Calculated properties

cubic HgS in Pm-3m, lattice fixed to that of PbS | rSCAN | density of states within about 0.2 eV of the Fermi level: 1.141 states/eV per atom | mean Fermi velocity: 3.502 10⁵ m/s
VMoBr6 in R-3 | MVS | density of states within about 0.2 eV of the Fermi level: 0.451 states/eV per atom | spin polarisation near the Fermi level: 100 % | largest spin moment on one atom: 2.488 μB